Calculated properties

Within r²SCAN+rVV10, t-phase Hf$_{0.25}$Zr$_{0.75}$O$_2$ (P42/nmc) with 12.5% Gd (cation-site basis) and 3.12% compensating O vacancies (O-site basis) (stress-free, one quasi-random Zr21Hf7Gd4O62 cell) (remark: the tetragonal cell is distorted, and is tetragonal only on average) is found to have a mean Z* of Gd of 4.05 e, a mean Z* of Zr of 5.37 e, a mean Z* of Hf of 5.26 e and a mean Z* of O of -2.67 e.
Within r²SCAN+rVV10, polar o-Hf$_{0.5}$Zr$_{0.5}$O$_2$ with 6.25% of the cations replaced by Gd and 1.56% of the O sites left vacant as compensation ((111) film at -1% biaxial strain, one quasi-random Hf15Zr15Gd2O63 cell) is found to have a mean Z* of Gd of 4.04 e, a mean Z* of Hf of 5.22 e, a mean Z* of Zr of 5.30 e and a mean Z* of O of -2.63 e.